compound; symmetry; system; theory; on-site force constant of Re (softest direction) [eV/Å²]; on-site force constant of Re (intermediate direction) [eV/Å²]; on-site force constant of Re (stiffest direction) [eV/Å²]
indium gallium zinc oxide; R3m; Re_In, ordered structure, charge state +1, 3 unpaired electrons; DFT (PBEsol); 23.0; 34.1; 34.1